Simulation summary

- orthorhombic Zr2Ti3VO2 in Imm2, no. 44: HSE06 density of states within about 0.2 eV of the Fermi energy 0.439 states/eV per atom